Simulation summary

Mn4Cu in R-3m, (10-11) surface, 4.2 Å film by DFT (PBEsol) (remark: doubtful) → WF 4.66 eV
CdGeSe₃ in R3m, nanosheet, layer number N = 1 by optB86b-vdW → density of electronic states g(E) within roughly 0.2 eV on either side of the Fermi level 0.533 states/eV per atom
AlCu, (100)-oriented film, t ≈ 11 Å, outermost Al atoms replaced with In by DFT (PBEsol) → WF 4.24 eV
Al₂InGaSb₄ in P-42m by r2SCAN meta-GGA → E_f -0.23 eV/atom
HfPtGe₂ in Pmn2₁, (100) surface, film thickness 3.8 Å by BLYP → VBM depth below vacuum 3.88 eV
CdZn₂SSe₂ in Cm by HSE06@PBE → calculated band gap 1.85 eV
MgZn₃S₂Se₂ in P3m1, (11-20) surface, film thickness 5.9 Å by DFT (PBEsol) → calculated minimum direct band gap 2.542 eV
HfZrSe₄ in P2/c, nanosheet, 2-layer-thick film by r2SCAN+D3(BJ) → calculated band gap 0.81 eV
Ge₃SSeTe, substitutional Ga impurity at the Ge site (next to 3 Se) in a sheet, 1 in every 12 substituted by rev-vdW-DF2 (remark: doubtful) → WF 5.86 eV
FeB-type TiSi in Pnma, (100) surface, 12.9 Å film by DFT (PBEsol) → density of electronic states g(E) within roughly 0.2 eV on either side of the Fermi level 0.536 states/eV per atom
2H-tungsten ditelluride, nanosheet, layer number N = 1 by vdW-DF2 → electron affinity χ 3.92 eV
GeIn2Te4, neutral Te-on-In antisite in a sheet, 28-atom cell by DFT (PBEsol) → density of electronic states g(E) within roughly 0.4 eV on either side of the Fermi level 0.277 states/eV per atom
HfTi₂TaNb₂N₆ in Pmm2 by DFT (PBE) → density of electronic states g(E) within roughly 0.4 eV on either side of the Fermi level 0.413 states/eV per atom, mixing enthalpy with respect to Pmm2 HfTi₂Nb₃N₆ and Pmm2 HfTi₂Ta₃N₆ 4.474 meV/atom
calcium hydride bromide in P4/nmm, nanosheet, layer number N = 1 by r2SCAN+D3(BJ) → cleavage energy 0.29 J/m^2
kotulskite (PdTe) in P63/mmc, Au substituting for Pd, 1 in 16 by r2SCAN meta-GGA → ΔE_sub 0.91 eV
CsRbLi₄I₆ in C2/m by MACE-MPA-0 (machine-learned potential) → volume per atom 37.6 Å³/atom
In2GaAlAs3P in Cm, (010) surface, 4.1 Å film by DFT (PBEsol) → VBM depth below vacuum 5.35 eV
BaSrZr₂O₆ in I-42m, (100) surface, film thickness 11.8 Å by DFT (PBE) → calculated band gap 3.54 eV
InGaTeSe, nanosheet by DFT (PBEsol) (remark: doubtful) → VBM depth below vacuum 5.36 eV
Pd2GeSi in P21/m by DFT (PBEsol) → smallest interatomic separation 2.424 Å
yttrium nitride in P6₃/mmc, neutral N vacancy defect, nitrogen-rich, 48 atoms/cell by MACE-MPA-0+D3(BJ) (machine-learned potential) → defect formation enthalpy ΔHf 3.49 eV
SrCaO₂ in R-3m by r2SCAN meta-GGA → a-axis length 3.526 Å, c-axis lattice parameter 17.33 Å
CuBiOTe in P4/nmm, (100) surface, film thickness 8.1 Å by DFT (PBE) → specific surface energy 0.25 J/m^2
magnesium orthogermanate in P-3m1, neutral Mg vacancy defect (site 2 of 2), supercell size: 28 atoms by DFT (PBE) → average outward movement of the atoms coordinating the defect site 0.094 Å, largest host-atom relaxation distance 0.095 Å